Computed values

rev-vdW-DF2 predicts that cyclo-CH2CH2CH2CHCHCH adsorbed on Ru(10-15) (remark: this method missed its lab check) has an E_form using CH4 gas and H2 gas as references of 3.34 eV.